Simulation summary

Crystal & System & Theory & Remark & Result \\
\hline
Cl occupying the oxygen site in underdense a-InGaZnO$_{4}$ (ρ = 5.24 g cm⁻³) & E$_{F}$ − E$_{CBM}$ = 0, vs. ½Cl$_{2}$ and ½O$_{2}$ & HSE06 (relaxed in HSE06) & a learned potential made the glass; not checked against measurements; some of its traps are shallow in r2SCAN, and may ionise in a larger cell & standard deviation of the defect formation energy across sites (q = -1) 0.48 eV \\
N_O defect in a-In-Zn-O (In/Zn = 5/1) & E$_{F}$ − E$_{CBM}$ = 0, vs. ½N$_{2}$ and ½O$_{2}$ & r²SCAN & a learned potential made the glass; not checked against measurements, and a related check on crystals missed; a single hole may be bound too weakly & standard deviation of the defect formation energy across sites (q = 0) 0.22 eV \\